Calculated properties

Within HSE06, NaLuTi2O6 (Pmn21) is found to have a calculated smallest direct band-gap energy Eg,dir of 4.16 eV.
monoclinic AuO (C2/m, #12) was studied in r²SCAN, where its calculated smallest direct band-gap energy Eg,dir equals 0.70 eV.
Within HSE06, Zn2GeSe4 (I-4) is found to have a calculated smallest direct band-gap energy Eg,dir of 2.01 eV and a bandgap calculated with spin–orbit coupling (SOC) of 1.87 eV.
Within HSE06, wurtzite-kesterite Cu₂ZnSiSe₄ is found to have a calculated smallest direct band-gap energy Eg,dir of 2.07 eV and a bandgap calculated with spin–orbit coupling (SOC) of 1.99 eV. Measurements on it find a band gap of 2.22 eV (wurtz-kesterite, direct).
Within HSE06+D3, orthorhombic CdAlSbTe (Pmn2₁, #31) is found to have a calculated smallest direct band-gap energy Eg,dir of 2.06 eV, a bandgap calculated with spin–orbit coupling (SOC) of 1.83 eV, a calculated density of 5.30 g/cc and an E_hull (compound itself excluded from the hull) of 7 meV per atom.
Within HSE06, Er2(SeO3)3 (P-1) (remark: 4f levels left out) is found to have a calculated smallest direct band-gap energy Eg,dir of 5.34 eV and a bandgap calculated with spin–orbit coupling (SOC) of 5.27 eV.
rhombohedral AlGeSe₃ (R3̄, #148) was studied in HSE06, where its calculated smallest direct band-gap energy Eg,dir equals 2.57 eV.
Within r²SCAN, cubic HgZn₃Se₄ (P4̄3m, #215) is found to have a calculated smallest direct band-gap energy Eg,dir of 1.08 eV.
orthorhombic CdIn₂GeN₄ (Pmn2₁, #31) was studied in HSE06, where its calculated smallest direct band-gap energy Eg,dir equals 1.44 eV.
monoclinic Ba₅SrMo₄O₁₈ (C2, #5) was studied in HSE06, where its calculated smallest direct band-gap energy Eg,dir equals 4.40 eV, its bandgap calculated with spin–orbit coupling (SOC) equals 4.37 eV, its calculated density equals 5.86 g/cc and its E_hull (compound itself excluded from the hull) equals 44 meV per atom.
Within r²SCAN, monoclinic Rb₂U₂O₇ (P2₁/c, #14) is found to have a calculated smallest direct band-gap energy Eg,dir of 2.09 eV.
Within HSE06, tetragonal Ra₂CuScO₄ (P4/mmm, #123) is found to have a calculated smallest direct band-gap energy Eg,dir of 3.76 eV and a bandgap calculated with spin–orbit coupling (SOC) of 3.53 eV.